Simulation summary

[optB86b-vdW] B2 AgSc (remark: without LO-TO splitting): maximum zone-center phonon frequency (no LO-TO splitting) = 166 1/cm
[DFT (PBEsol)] HfAlC₂ (P6̄m2, no. 187) (remark: without LO-TO splitting): maximum zone-center phonon frequency (no LO-TO splitting) = 659 1/cm
[DFT (PBEsol)] Al₂Mo₃Ti₃ (R32, no. 155) (remark: without LO-TO splitting): maximum zone-center phonon frequency (no LO-TO splitting) = 337 1/cm
[DFT (PBEsol)] Si₂P₂O (Cmc2₁, no. 36) (remark: without LO-TO splitting): maximum zone-center phonon frequency (no LO-TO splitting) = 879 1/cm
[GFN1-xTB (tight binding)] β1-Ni₃Si, +1.6% uniaxial deformation along [111] (remark: without LO-TO splitting): maximum zone-center phonon frequency (no LO-TO splitting) = 161 1/cm
[DFT (r2SCAN)] HfTa₃C₄ (Pm3̄m, no. 221) (remark: without LO-TO splitting): maximum zone-center phonon frequency (no LO-TO splitting) = 659 1/cm
[DFT (PBEsol)] Co₂P (Fm3̄m, no. 225) (remark: without LO-TO splitting): maximum zone-center phonon frequency (no LO-TO splitting) = 421 1/cm
[PET-MAD-S 1.6 (machine-learned potential)] full-Heusler Pd₂LiGe (remark: without LO-TO splitting): maximum zone-center phonon frequency (no LO-TO splitting) = 392 1/cm
[DFT (PBEsol)] PdHfSi (F4̄3m, no. 216) (remark: without LO-TO splitting): maximum zone-center phonon frequency (no LO-TO splitting) = 272 1/cm
[PET-OMat-S (machine-learned potential)] Y₂C (R3̄m, no. 166), -1.5% uniaxial deformation along [0001] (remark: without LO-TO splitting): maximum zone-center phonon frequency (no LO-TO splitting) = 375 1/cm
[PET-OMAD-S (machine-learned potential)] Ga2BP3 (P3m1) (remark: without LO-TO splitting): maximum zone-center phonon frequency (no LO-TO splitting) = 710 1/cm
[DFT (PBEsol)] Li₃As (P6₃/mmc, no. 194) (remark: without LO-TO splitting): maximum zone-center phonon frequency (no LO-TO splitting) = 466 1/cm